- transition state for the gas-phase protolysis reaction Ta(CH3)2(NH2)Cl2 + NH3 → Ta(CH3)(NH2)2Cl2 + CH4, reaction path with spin multiplicity 1: ωB97X-D3(BJ) Ta···C separation in the bond undergoing cleavage 2.49 Å, Mayer bond index of the breaking Ta···C bond 0.53, H···N separation in the bond undergoing cleavage 1.31 Å, Mayer bond index of the breaking H···N bond 0.40, forming Ta–N bond length 2.17 Å, BO_Mayer(Ta–N) of the forming bond 0.70
- WO2(OH)-OWO2OH cluster model of WO3 at the second transition state of W–O cleavage by F⁻(aq), no further explicit waters, etchant at 1 mol/L, a path on which the metal first binds the new group; at this point: W-O breaks and H transfer: ωB97M-V/SMD//B3LYP-D4 W–O(leaving group) Wiberg bond index 0.11, IAO partial charge of the central W 2.12 e, IAO charge on the leaving O -0.77 e
- monoclinic InGaZnO4 (P2/m, No. 10), pair made of Li incorporated on the Zn sublattice and Hf incorporated on the In sublattice, Ga and Zn ordered in rows, charge +1, spin 1/2, on the In site with 6 O at a mean 2.19 Å, about C1 symmetry, nucleus: Zn with 4 O at 1.93 to 1.98 Å, 2.52 Å from the atom with the most spin: HSE06 (remark: the isotropic part lacks core polarization) ⁶⁷Zn A-tensor principal value closest to zero -13.7 MHz, middle ⁶⁷Zn A-tensor principal value (ordered by magnitude) -19.1 MHz, zinc-67 hyperfine interaction along the principal axis of strongest coupling -19.7 MHz
- HfZrO4 (Pc, No. 7), Ag incorporated on the Hf sublattice, overall spin moment 0 μB when the defect charge is -1, 1 μB when it is -2: HISS (remark: this method missed its lab check) (-/2-) CTL above the VBM 2.10 eV, (-/2-) CTL below the CBM 4.39 eV
- hexagonal TaB2 (P6/mmm, No. 191), migration of the F interstitial, in the (001) plane, along the fastest direction, HF and H2 at 1 bar each, hypothetical dilute solid solution with no compound phases: r2SCAN + harmonic transition-state theory (remark: not checked against measurements; the real crystal is probably full of vacancies, unlike this ideal one) base-10 logarithm of the permeability in atoms per meter per second at 100 °C -69.2, base-10 logarithm of the permeability in atoms per meter per second at 400 °C -30.7, base-10 logarithm of the permeability in atoms per meter per second at 800 °C -12.7
- baddeleyite-type HfO2, pair made of interstitial H and the O vacancy, O site with 4 Hf ligands, mean bond length 2.20 Å, net spin moment 1 μB when the charge is 0 and 0 μB when it is -1, metastable geometry at charge 0: HISS (remark: one charge is never the lowest (negative U); the host also self-traps holes; such values missed their lab check) vertical emission energy for radiative hole capture at charge state -1 3.77 eV
- the aqueous cleavage of the Si-N bond of Si(NH2)2(OH)-NHSiH3 (a cluster model of silicon nitride) by F⁻, 6 further explicit waters, etchant at 1 mol/L, associative path: LC-ωPBE-D3(BJ)/SMD//B3LYP-D4 (remark: this method missed its lab check; in ωB97M-V/SMD it lies below a neighboring minimum, so is no barrier from that side) ΔG(TS3, Si–N cleavage + H transfer) vs. separated reactants at 25 °C 39.2 kJ/mol
- MoO2Br2* → MoO2Br* + Br* on Mo(321) precovered with 10.8 H/nm², in-plane cell area 1.11 nm²: harmonic transition-state theory on RPBE//rev-vdW-DF2 (remark: it may split as it lands; a ligand has nearly left the adsorbed molecule; the layer rearranges into a higher form than its reference, and a lower one may exist; may be too fast, as any rise to the separated fragments isn't counted) log10 of the rate constant of the forward reaction in s⁻¹ at 200 °C 10.3, log10 of the rate constant of the forward reaction in s⁻¹ at 300 °C 10.6, log10 of the rate constant of the forward reaction in s⁻¹ at 400 °C 10.9
- hexagonal La2O3, pair made of Y incorporated on the La sublattice and Ge incorporated on the La sublattice, charge 0, spin 1/2, about Cs symmetry, nucleus: O with 1 Ge at 1.93 Å and 3 La at 2.51 to 2.53 Å, 1.93 Å from the atom with the most spin, mean of 2 alike: r2SCAN on HSE06 geometries (remark: this charge is never the stable one) quadrupolar coupling constant χ of oxygen-17 -4.54 MHz, Voronoi atomic spin population ρ 0.136 electrons
- β-Ga2O3, pair made of Mg incorporated on the Ga sublattice and In incorporated on the Ga sublattice, charge 0, spin 1/2, on the Ga site with 6 O at a mean 2.00 Å and the Ga site with 6 O at a mean 2.00 Å, about C1 symmetry, nucleus: O with 2 Ga at 1.91 to 2.09 Å and 1 Mg at 2.13 Å, with the most spin: HSE06 ¹⁷O Fermi contact term -52.4 MHz, ¹⁷O anisotropic hfi parameter (A∥ − a)/2 -129 MHz, quadrupolar coupling constant χ of oxygen-17 -14.0 MHz, η_EFG 0.42, Voronoi atomic spin population ρ 0.873 electrons, PAW-sphere s spin population of the atom 0.013 electrons
- cubic Co(557) slab (Fm-3m, No. 225), non-reconstructed, misoriented from the (111) plane: r2SCAN+rVV10 on rescaled PBEsol geometries (remark: not checked against measurements) specific surface energy 2.88 J/m2 [experimental value: Co (Fm-3m): mean surface energy = 2.282 J/m² (high temperature, near melting point)]
- single Se atom on free-standing graphene with a six-atom, one-ring hole whose 6 edge atoms are each terminated by one H: transition-state theory on rev-vdW-DF2 on r2SCAN+rVV10 geometries (remark: not checked against measurements; the atom probably desorbs more easily than it passes; rough, by a factor of ten or more; no tunnelling) log₁₀ of the rate in s⁻¹ of crossing the membrane's permeation barrier from the landing site (T = 25 °C) -6.1, log₁₀ of the rate in s⁻¹ of crossing the membrane's permeation barrier from the landing site (T = 400 °C) 4.2
- gaseous GaH(OEt), name: ethoxohydridogallium: G0W0@ωB97X-D3(BJ)//ωB97X-D3(BJ) (remark: not checked against measurements) BE of occupied level 13 (levels counted from the highest, degeneracies grouped) 23.9 eV, BE of occupied level 14 (levels counted from the highest, degeneracies grouped) 26.4 eV, BE of occupied level 15 (levels counted from the highest, degeneracies grouped) 30.3 eV
- Cl-terminated Si(100)-(2×1) with 3.4 Cl per nm² replaced by F, one impact of a neutral 25 eV Ar atom, incident along the surface normal, aim point 0.1 Å from the topmost Si, trajectory 0.58 Å from F (1.5 Å above the top) and 0.10 Å from a top Si, T = 0 K, depth measured down from the topmost host atom (negative above): r2SCAN molecular dynamics (remark: one trajectory, not a mean) kinetic energy (KE) of the substrate atoms at a simulation time of 343 fs 7.67 eV, kinetic energy (KE) of the substrate atoms at a simulation time of 469 fs 5.55 eV
- hexagonal GaN, interstitial Ta, overall spin moment 0 μB when the defect charge is +5, 1 μB when it is +4: HSE06 (remark: the same atoms are lower as another defect; an unsure charge correction; from an extrapolated curve; such barriers missed their lab check, and real ones can be far lower) classical electron capture barrier at charge +5 from the configuration coordinate diagram 1.05 eV
- oxygen vacancy with an added hydrogen atom near the interface of monoclinic HfO2(001) deposited on amorphous SiO2, d_int = 0.6 Å (in a-SiO2, from interface #1): HISS (remark: one site in one model; a metastable level in HSE06; the same calculation in HSE06 missed its lab check) Fermi level above the monoclinic HfO2 VBM at which charge states +1 and 0 have equal formation energy 5.84 eV
- cubic ScAl (Pm-3m, No. 221), free-standing [100] nanowire (d = 0.47 nm), 3 atoms per unit cell, composition Al2Sc, T = 300 K, transport along the wire axis: PBEsol on rescaled r2SCAN geometries (remark: not checked against measurements; the relaxation wasn't fully converged) ballistic conductance for a Fermi level shift of -0.2 eV 2.20 G₀, ballistic conductance for a Fermi level shift of -0.1 eV 2.90 G₀, ballistic conductance for a Fermi level shift of +0.1 eV 2.58 G₀, ballistic conductance for a Fermi level shift of +0.2 eV 3.28 G₀
- SiMe3(NMe2) adsorbed on hydroxylated tetragonal SrTiO3(001), SrO-ended, with 3.3 OH that bridge two Sr and 3.3 lattice OH per nm², coverage 0.83 per nm², intact: r2SCAN+rVV10 (remark: not checked against measurements; the real surface's reconstruction is left out; the surface is metastable, as it has a lower form; a bond of the surface opens) adsorption energy (negative if bound) -0.89 eV
- surface reaction CH3OH(ads) → CH3(ads) + OH(ads) on CO-covered Ir(211) (9.1 CO per nm²), in-plane cell area 1.09 nm²: rev-vdW-DF2 (remark: this method missed its lab check on clean surfaces' barriers; only an estimate, as no saddle converged) activation barrier relative to the adsorbed reactant 1.77 eV, reverse activation barrier from the separately adsorbed products 1.34 eV, saddle-point energy with respect to the gaseous reactant 1.14 eV, transition-state energy relative to that on the clean surface, both referenced to the gas phase 0.59 eV
- HfSi(210) surface reaction SiBrN(CH3)2* → SiN(CH3)2* + Br* (Si-terminated slab, cell edges b < c < a): harmonic transition-state theory on r2SCAN+rVV10//rev-vdW-DF2 (remark: the same calculation in rev-vdW-DF2 missed its lab check on barriers) log10 of the rate constant of the forward reaction in s⁻¹ at 200 °C 11.7, log10 of the rate constant of the forward reaction in s⁻¹ at 300 °C 11.9, log10 of the rate constant of the forward reaction in s⁻¹ at 400 °C 12.0, log10 kb (s⁻¹ per site, unit coverages) at 300 °C 9.3
- corundum (Al2O3), Sc incorporated on the Al sublattice, charge -1, spin 1/2, about C1 symmetry, nucleus: O with 4 Al at 1.85 to 1.98 Å, 3.31 Å from the atom with the most spin: r2SCAN on HSE06 geometries quadrupolar coupling constant χ of oxygen-17 2.20 MHz, Voronoi atomic spin population ρ 0.022 electrons
- Mn at the Rh(111)/TiN(001) coincidence interface, 1.00 nm² of interface per solute atom, surface cell ratio 16:11, relative rotation 4.3°, residual TiN strain 2.4% / -0.8%: RPBE (remark: not checked against measurements; an idealized interface, with no sites tried inside the TiN) solute binding energy at the most stable site relative to a substitutional site in bulk Rh, negative if bound -0.08 eV
- SiHCl3 adsorbed on hydroxylated bixbyite In2O3(111), with 3.4 bridging OH per nm², coverage 0.56 per nm², intact: r2SCAN+rVV10 net Bader charge of the adsorbate 0.04 e, adsorbate-induced shift of the vacuum level 0.86 eV
- Ti(N(CH3)2)4 on Si/Ti-terminated Ti5Si3(0001): r2SCAN+rVV10//rev-vdW-DF2 (remark: the same calculation in rev-vdW-DF2 missed its lab check on binding energies; run without spin, with rev-vdW-DF2's change with spin added) adsorption Gibbs free energy ΔG_ads(T, p) at T = 200 °C and p = 10 Pa, harmonic approximation -1.66 eV, adsorption Gibbs free energy ΔG_ads(T, p) at T = 300 °C and p = 10 Pa, harmonic approximation -1.27 eV, adsorption Gibbs free energy ΔG_ads(T, p) at T = 400 °C and p = 10 Pa, harmonic approximation -0.90 eV
- interstitial H near SiO2 on the (0001)/(000-1) faces of 4H-SiC, model 3, 4.7 Å into the 4H-SiC from interface 2, the C face, (000-1), of 4H-SiC against SiO2, bonded to 1 C at charge +1, bonded to 3 Si at charge -1: TASK (remark: one site in one model; the same calculation in HSE06 missed its lab check) U_eff (q = 0) -1.36 eV
- wurtzite AlN (P63mc, No. 186), pair made of Y incorporated on the Al sublattice and Ti incorporated on the Al sublattice, charge 0, spin 1/2, about Cs symmetry, nucleus: Y with 5 N at 2.16 to 2.90 Å, part of the defect, 3.14 Å from the atom with the most spin: HSE06 (remark: hardly checked against measurements for such a metal; the isotropic part lacks core polarization) ⁸⁹Y Fermi contact coupling a_iso 2.07 MHz, anisotropic ⁸⁹Y hyperfine parameter b (A∥ = a + 2b) -0.81 MHz
- cubic ZrC (Fm-3m, No. 225), Y incorporated on the Zr sublattice, chemical potentials bounded by the elemental phases or spontaneous vacancy formation, competing compounds not considered: r2SCAN (remark: not checked against measurements) dissolution energy of Y from bulk Y (Zr-rich) 0.82 eV, dissolution energy of Y from bulk Y (C-rich) -0.32 eV
- EtOH adsorbed on hydroxylated monoclinic ZrO2(-111), with 2.3 terminal OH, 2.3 bridging OH and 2.3 H2O per nm², coverage 0.75 per nm², intact: r2SCAN+rVV10 net Bader charge of the adsorbate 0.04 e, adsorbate-induced shift of the vacuum level -0.51 eV
- SnF4 (001), reaction Sn* + F* + H2O(g) → Sn(OH)* + HF(g) at a top Sn atom (originally bonded to 6 F), surface area of 1.65 nm² per cell: r2SCAN+rVV10 (remark: not checked against measurements) reaction energy of the ligand's uptake 0.01 eV
- zinc-blende GaAs, interstitial Br, at the global minimum of its migration energy profile: r2SCAN (remark: this method missed its lab check) lowest principal value of the elastic dipole tensor for q = +1, EF = E_VBM (positive = expansive) 7.7 eV, elastic dipole tensor, middle principal component, q = +1, EF at VBM, positive if the defect expands the lattice 8.6 eV, elastic dipole tensor, max. principal value (q = +1, EF at VBM, > 0 for expansion) 26.9 eV
- reaction Ru(C2H5)Cp(CO)2* → Ru(C2H5)Cp(CO)* + CO* on Ru(10-15) precovered with 1.8 (Cp) per nm², in-plane cell area 1.69 nm²: harmonic transition-state theory on RPBE//rev-vdW-DF2 (remark: may be too fast, as any rise to the separated fragments isn't counted) log10 of the rate constant of the forward reaction in s⁻¹ at 200 °C 11.8, log10 of the rate constant of the forward reaction in s⁻¹ at 300 °C 11.9, log10 of the rate constant of the forward reaction in s⁻¹ at 400 °C 12.0, log10 of the reactive sticking probability at 300 °C, assuming no blocking by the layer -2.5
- gas-phase protolysis Mo((CH3)3CN)2Cl2 + CH3OH → Mo((CH3)3CN)2(CH3O)Cl + HCl: ωB97X-D3(BJ) ΔS‡(298 K, 1 bar) relative to separated reactants on the singlet surface -166.6 J/(mol K), zero-point energy of the singlet transition state relative to the separated reactants -9.0 kJ/mol